Calculated properties

Q: What does r2SCAN+rVV10 give for pseudomorphic Mo/Os(0001) (2 ML)?
A: The work function is 5.11 eV, the shortest distance from the first layer to substrate Os is 2.73 Å, the Bader charge per atom of the first layer is 0.33 e, the magnitude of the top layer's Hirshfeld spin moment per atom is 0.00 μB and the top layer's d-band centre relative to the Fermi level is 0.05 eV.

Task: estimate the r2SCAN+rVV10 result for pseudomorphic Ta/MgO(100) with a clean substrate surface (1 atomic layer).
Answer: work function 4.85 eV, shortest distance from the first layer to substrate O 2.21 Å, Bader charge per atom of the first layer -0.05 e, magnitude of the top layer's Hirshfeld spin moment per atom 0.40 μB and top layer's d-band centre relative to the Fermi level 0.88 eV

Q: What does rev-vdW-DF2 give for lone cesium atom on a free-standing one-layer 1H-NbS2 membrane with one missing S atom in the top face (adsorbed from above, 47-atom sheet supercell)?
A: The work function (on the atom's side) is 4.75 eV.

Task: estimate the PBEsol on rescaled r2SCAN geometries result for a free-standing 0.47 nm diameter [001] nanowire of RhSi (Pnma) (8 atoms per repeat, as Rh4Si4) (remark: this method missed its lab check on elements' work functions; partly reconstructed from the ideal cut; counted from a Fermi level inside its gap).
Answer: work function 4.32 eV

Task: estimate the RPBE//r2SCAN+rVV10 result for the Ru(0001) surface with a (2×2) quarter-monolayer oxygen overlayer at hcp sites and 15.9 subsequently adsorbed fluorine atoms per nm² (1.01 nm² supercell) (remark: a rebuilt layer, which a real surface needn't reach; r2SCAN+rVV10 missed its lab check on level shifts).
Answer: work function 7.29 eV and change in work function from the unmodified surface 2.29 eV

Q: What does r2SCAN+rVV10 give for initially unpassivated silver (100) surface with chlorine adsorbed to an areal density of 9.0 atoms/nm² (1.33 nm² supercell) (remark: a rebuilt layer, which a real surface needn't reach; this method missed its lab check on level shifts)?
A: The work function is 5.89 eV and the change in work function from the unmodified surface is 1.62 eV.

Task: estimate the DFT (r2SCAN) result for a freestanding NW (wire axis ∥ [111], D = 1.64 nm) of molybdenum (Im-3m) (37 atoms/cell) (remark: this method missed its lab check on elements' work functions).
Answer: work function 4.39 eV

Q: What does rev-vdW-DF2 give for an adlayer of acac on Si-terminated CoSi2(111) (1.49 nm² cell, acac: acetylacetonate) (remark: the surface itself rearranges; the thin slab's top layer has slid)?
A: The work function (4.7 per nm²) is 3.57 eV, the mean Bader charge per adsorbate (4.7 per nm²) is -0.96 e, the work function (5.4 per nm²) is 4.48 eV and the mean Bader charge per adsorbate (5.4 per nm²) is -0.87 e.

Q: What does rev-vdW-DF2 give for CH3C-covered Si/Ti-terminated C54-TiSi2(131) (a < b < c setting) (supercell area of 1.11 nm²)?
A: The work function (3.6 per nm²) is 3.73 eV, the mean Bader charge per adsorbate (3.6 per nm²) is -1.53 e, the work function (5.4 per nm²) is 3.52 eV, the mean Bader charge per adsorbate (5.4 per nm²) is -1.63 e, the work function (7.2 per nm²) is 3.50 eV and the mean Bader charge per adsorbate (7.2 per nm²) is -1.61 e.

Task: estimate the rev-vdW-DF2 result for an adlayer of Me-amd on Si-terminated IrSi(011) (axes b < a < c) (1.57 nm² cell, Me-amd: N,N'-dimethylacetamidinate) (remark: a forced packing, past saturation).
Answer: work function (4.4 per nm²) 2.58 eV, mean Bader charge per adsorbate (4.4 per nm²) -0.74 e, work function (5.1 per nm²) 2.91 eV and mean Bader charge per adsorbate (5.1 per nm²) -0.71 e

Q: What does rev-vdW-DF2 give for an overlayer of NH2 on Si-terminated Mo3Si(110) (supercell area of 1.35 nm²) (remark: the surface itself rearranges; at best metastable in rev-vdW-DF2; a forced packing, past saturation)?
A: The work function (17.7 per nm²) is 2.71 eV and the mean Bader charge per adsorbate (17.7 per nm²) is -0.70 e.

Task: estimate the DFT (r2SCAN) result for a free-standing 0.9 nm thick (010) film of PtSi (Pnma) (5 atomic layers) (remark: this method missed its lab check on elements' work functions).
Answer: work function 5.02 eV

Q: What does r2SCAN+rVV10 give for a full inhibitor layer of diethyl disulfide (bound by Et2S2 → 2 C2H5S*) on bare tungsten(110) (1.48 nm² supercell, coverage of 2.7 molecules/nm²)?
A: The work function is 2.73 eV.

Task: estimate the rev-vdW-DF2 result for Rh(111) slab with a BH adsorbate layer (supercell area of 1.01 nm²).
Answer: work function (7.9 per nm²) 5.62 eV, mean Bader charge per adsorbate (7.9 per nm²) 0.27 e, work function (9.9 per nm²) 5.63 eV, mean Bader charge per adsorbate (9.9 per nm²) 0.28 e, work function (11.9 per nm²) 5.62 eV and mean Bader charge per adsorbate (11.9 per nm²) 0.28 e

Q: What does rev-vdW-DF2//r2SCAN+rVV10 give for NiAl(110) slab, initially bare, with H surface coverage of 8.7 atoms per square nanometre (0.92 nm² supercell) (remark: r2SCAN+rVV10 missed its lab check on level shifts)?
A: The work function is 4.44 eV and the change in work function from the unmodified surface is -0.45 eV.

Q: What does r2SCAN+rVV10 give for pseudomorphic Pt/Au(111) (1 atomic layer)?
A: The work function is 5.87 eV, the shortest distance from the first layer to substrate Au is 2.82 Å, the Bader charge per atom of the first layer is -0.08 e, the magnitude of the top layer's Hirshfeld spin moment per atom is 0.00 μB and the top layer's d-band centre relative to the Fermi level is -1.82 eV.

Q: What does RPBE on rescaled r2SCAN geometries give for a freestanding 1.04-nm-thick (100)-oriented thin film of ruthenium monoaluminide (Pm-3m) (ordered array of 5.6 fluorine adatoms per nm² on the upper face of 7 atomic layers ending in aluminum on both sides) (remark: this method missed its lab check on elements' work functions)?
A: The work function (mean of the top and bottom faces) is 4.60 eV.

Task: estimate the r2SCAN+rVV10 result for pseudomorphic Os/Ag(110) (3 ML) (remark: two layers have merged into one denser, buckled layer).
Answer: work function 4.97 eV, shortest distance from the first layer to substrate Ag 2.80 Å, Bader charge per atom of the first layer 0.00 e, magnitude of the top layer's Hirshfeld spin moment per atom 0.00 μB and top layer's d-band centre relative to the Fermi level -1.72 eV

Task: estimate the r2SCAN+rVV10 result for pseudomorphic Ni on Cu(110) (1 monolayer).
Answer: work function 4.53 eV, shortest distance from the first layer to substrate Cu 2.41 Å, Bader charge per atom of the first layer 0.00 e, magnitude of the top layer's Hirshfeld spin moment per atom 0.79 μB and top layer's d-band centre relative to the Fermi level -1.49 eV

Q: What does rev-vdW-DF2 give for free-standing monolayer 1H-TaS2 with O in place of one S of the upper face (in a periodic sheet of 48 atoms)?
A: The work function (upper face) is 6.12 eV.

Task: estimate the r2SCAN+rVV10 result for a lone Ag atom on free-standing graphene with a divacancy edge-decorated by one H per rim atom (4 rim atoms) (relaxed adsorbed position, 74 atoms per periodic cell of the sheet).
Answer: work function (on the atom's side) 4.18 eV

Task: estimate the rev-vdW-DF2 result for an adlayer of cod on Al/Ir-terminated IrAl(110) (1.02 nm² cell, cod: 1,5-cyclooctadiene).
Answer: work function (1.0 per nm²) 4.00 eV, mean Bader charge per adsorbate (1.0 per nm²) -0.40 e, work function (2.0 per nm²) 4.07 eV, mean Bader charge per adsorbate (2.0 per nm²) -0.23 e, work function (2.9 per nm²) 3.82 eV and mean Bader charge per adsorbate (2.9 per nm²) -0.24 e

Q: What does RPBE on rescaled r2SCAN geometries give for a free-standing 0.77 nm thick (100) film of Ir (Fm-3m) (4 atomic layers, with 6.7 O atoms/nm² adsorbed in an ordered layer on the top face) (remark: this method missed its lab check on elements' work functions)?
A: The work function (mean of the top and bottom faces) is 5.73 eV.

Task: estimate the PBEsol on rescaled r2SCAN geometries result for a freestanding NW (wire axis ∥ [100], D = 0.45 nm) of titanium monoaluminide (P4/mmm) (indices of the four-atom cell, 4 atoms per repeat, as Al2Ti2) (remark: this method missed its lab check on elements' work functions).
Answer: work function 3.69 eV